Formula; Space group; Method; Incompressibility [GPa]
triclinic AgYNa2IBr5; P1; MACE-MPA-0 (machine-learned potential); 11
cubic InIr7; Fm-3m; PBEsol; 335
monoclinic BaGeS2; Pm; PBEsol; 44
orthorhombic Rb4Br2IClF4; Amm2; PBEsol; 19
orthorhombic hafnium monoboride (HfB); Cmcm; PBEsol; 206
orthorhombic Cu5Mn; Cmmm; MACE-MPA-0 (machine-learned potential); 126
tetragonal PbCaF4; P4/mmm; PET-OMAD-S (machine-learned potential); 77
cubic AlPdZrLi; F-43m; PBEsol; 123
monoclinic ScAcAgKSe4; P2/m; PBEsol; 48
tetragonal CoMn3Rh2Ti6; I4mm; r2SCAN; 201
monoclinic Sb4Se4I3Cl; Cm; rVV10; 25
orthorhombic SnSrSSe; Pmm2; PBEsol; 44
cubic La3MgO; Pm-3m; HSE12s; 58
cubic Pt2Nb; Fd-3m; HSE06; 268
Y3CdAl3Ge2; P-62m; PBEsol; 83
orthorhombic Al3Ag; Cmcm; r2SCAN; 95
monoclinic Tl2Na2Se5S; Cm; PBEsol; 18
rhombohedral ZrSi5C6; R3; PET-OMAD-S (machine-learned potential); 193
Sc3HfZr2P6; C2/m; PBEsol; 125
hexagonal Ga3AlAg6La2; P-6m2; r2SCAN; 85
orthorhombic In4S4TeSe; Imm2; PBEsol; 17
CoNi5; P-62m; EAM (force field); 163
monoclinic AuAgPt8; P2/m; EAM (force field); 224
orthorhombic GaSc3O; Pmmm; PBEsol; 99